Simulation summary

Compound, Space group, System, Theory, Remark, Result, experimental value
nitryl fluoride (NO2F), Cc, (11-1) surface, r²SCAN+rVV10, -, surface energy 0.1 J/m^2, -
Li2NiSi(111) slab, F-43m, no spin, r²SCAN, -, surface energy 0.8 J/m^2, -
zinc(II) selenide (ZnSe), P4/nmm, -, optB86b-vdW, -, enthalpy of formation -0.5 eV/atom, ZnSe (F-43m): formation enthalpy = -159.1 kJ/mol (298 K)
ScZrTi(11-22) slab, P-6m2, -, r²SCAN+rVV10, -, surface energy 1.8 J/m^2, -
ordered Ga2Ge0.5Si0.5Te, I-42m, -, r²SCAN+rVV10, -, incompressibility 58 GPa, -
KNi2CoO6, Cmcm, temperature: 300, HSE06, -, "HSE06 BTE lattice thermal conductivity κL in the best-conducting direction at 300 K 66.10 W/m-K; mean phonon thermal conductivity κph at 300 K for isotopically pure material (Boltzmann transport, HSE06) 44.95 W/m-K; Γ_4ph/Γ_total of heat-carrying modes (300 K, BTE, HSE06) 8.8 %; Λ50 at 300 K (phonon BTE, HSE06) 46.5 nm; a-axis lattice thermal conductivity at 300 K (BTE, HSE06) 57.01 W/m-K; lattice thermal conductivity along the b axis at 300 K from the Boltzmann transport equation with HSE06 66.10 W/m-K", -
WPd4, I4/m, -, "phonons alone in r²SCAN, at 300 K", -, electron MFP at 300 K from r²SCAN 5.5 nm, -
ordered Sn0.5Ge0.5Te, Fd-3m, -, r²SCAN+rVV10, -, mass density 6.42 g cm⁻³; energy above the lowest-energy combination of other phases 33 meV atom⁻¹; cohesive energy Ec 3.28 eV/atom, -
Tl2Ba2Pb2Mg3Ge4S16, I-42d, temperature: 300, Boltzmann equation in r²SCAN, -, "lattice thermal conductivity (κxx + κyy + κzz)/3 at 300 K (r2SCAN, BTE) 0.39 W/m-K; lattice thermal conductivity along the least conductive direction at 300 K (BTE, r2SCAN) 0.33 W/m-K; ratio of maximum to minimum directional lattice thermal conductivity at 300 K from the Boltzmann transport equation with the r2SCAN functional 1.26; mode-averaged phonon linewidth normalized by frequency at 300 K with the r2SCAN meta-GGA 6.3 %; proportion of the phonon thermal conductivity due to interband tunnelling at 300 K in r2SCAN 60 %", -
BaOs2P2, I4/mmm, -, r²SCAN, -, mass density 9.55 g cm⁻³; energy above the lowest-energy combination of other phases -132 meV atom⁻¹; cohesive energy Ec 5.82 eV/atom; N(EF) 0.34 per eV per atom, -
Y2Zr3Ru2, C2/c, spin-orbit: if heavy, r²SCAN, -, "electrical resistivity of a square nanowire 8 nm wide at 300 K (r2SCAN, with any SOC correction) 203.7 μΩ·cm", -
CaPt2Si2(100) slab, I4/mmm, -, r²SCAN, -, E_vac − EF 4.2 eV, -
Rb4Re2O9, C2/c, -, r²SCAN0, without LO-TO splitting, highest optical phonon frequency at Γ 982 cm^-1, -
B3ON2F, P212121, -, r²SCAN+rVV10, -, mass density 2.21 g cm⁻³; energy above the lowest-energy combination of other phases 19 meV atom⁻¹; cohesive energy Ec 6.58 eV/atom, -
Cu2MgSiSeS3, Cm, -, HSE06, -, net magnetization 0.0 μ_B/atom, -
GaRh3O6, R3, -, r²SCAN, -, cell volume per atom 10 A^3/atom, -